r2SCAN meta-GGA gives tetragonal Au4CuSc5 (P4/mmm, No. 123) a reflectance at a wavelength of 450 nm of 28 %, a reflectance at a wavelength of 550 nm of 30 %, a reflectance at a wavelength of 633 nm of 49 % and a reflectance at a wavelength of 650 nm of 51 %. r2SCAN meta-GGA gives monoclinic B4Hf3Ta (Pm, No. 6) a reflectance at a wavelength of 450 nm of 45 %, a reflectance at a wavelength of 550 nm of 46 %, a reflectance at a wavelength of 633 nm of 45 % and a reflectance at a wavelength of 650 nm of 44 %.